Compound & System & Functional & Remark & Energy of the transition state relative to the gas-phase reactant [eV] \\
\hline
reaction MoH2Cp2* → MoHCp2* + H* on Mo(110) precovered with 11.4 H per nm² & 1.75 nm² cell & optB88-vdW//rev-vdW-DF2 & the same calculation in rev-vdW-DF2 missed its lab check on clean surfaces' barriers & -2.80 \\
reaction Ru(EtCp)2* → Ru(cyclo[C(CHCH3)CHCHCHCH])(EtCp)* + H* on Ru(0001) & - & RPBE//rev-vdW-DF2 & - & 1.27 \\
breakdown of Rh(CH2CHCH2)3* into Rh(CH2CHCH2)2* and CH2CHCH2* on an Rh(111) surface carrying a preadsorbed H layer of 5.1 atoms per nm² & 1.57 nm² cell & r2SCAN+rVV10//rev-vdW-DF2 & the same calculation in rev-vdW-DF2 missed its lab check on clean surfaces' barriers; any barrier to entering the layer is left out; only an estimate, as no saddle converged; the slab's lower magnetic state isn't used & -1.20 \\
the reaction POF3* → PF3* + O* on Ir(111) & - & RPBE//rev-vdW-DF2 & - & 0.59 \\